reaction Ir(CH3C(O)CHC(CH2)O)(acac)2* → Ir(acac)2* + CH3C(O)CHC(CH2)O* on Ir(100), acac: acetylacetonate by rev-vdW-DF2 (remark: the barrier may be too low, as DFT didn't follow the whole path) → d(Ir–O) at the transition state for the bond being cleaved 2.79 angstrom, abs(ν_imag) at the TS, rigid slab 33 cm^-1, Bader charge on the adsorbate in the transition state (net) -1.17 e, ZPE difference between transition state and initial state -0.18 eV